Computed values

Q: What does HSE give for SnMoS<sub>4</sub> [Cm] (on the lattice of SnMoSe4)?
A: The electronic density of states near the Fermi level (within about 0.2 eV) is 0.221 states/eV per atom.

Q: What does rMS-RPBEl give for Ga2Cu2ScLa [#164] (at 3 gigapascals)?
A: The electronic density of states near the Fermi level (within about 0.2 eV) is 0.565 states/eV per atom.